Compound; Method; Log10 of the forward rate constant in s⁻¹ (200 °C); Log10 of the forward rate constant in s⁻¹ (300 °C); Log10 of the forward rate constant in s⁻¹ (400 °C); Log10 of the backward rate constant in s⁻¹ (300 °C, per site at unit coverages)
NHN* → N2* + H* on Mo(321); harmonic transition-state theory on RPBE//rev-vdW-DF2; 7.1; 8.2; 8.9; -1.1